When RhPt6Al (P4/mmm) is calculated with r2SCAN, the V/N is 14.9 Å³/atom.
When ZrPS (P4/nmm) is calculated with r2SCAN, the C_abs/V of a small sphere in water (400–700 nm) is 13 μm²/μm³ and the C_abs/V of a small sphere in water (700–1350 nm) is 6.8 μm²/μm³.
When Sc3Rh4Si4 (Immm) is calculated with r2SCAN, the average imaginary part of the interband relative permittivity (800–2500 nm) is 29.
When SrU2S6 (P-31m) is calculated with r²SCAN+rVV10 shifted to the HSE06 gap, the refractive index perpendicular to the c axis at 589 nm is 2.69 and the refractive index along the c axis at 589 nm is 2.38.